DFT results

PBE+D3(BJ) run on ordered BiSbS1.5Se1.5 [Cm, No. 8] finished: volume per atom = 25.9 Å^3/atom
r2SCAN run on ordered Zn2.5Cd0.5WN4 [P1, No. 1] finished: volume per atom = 12.7 Å^3/atom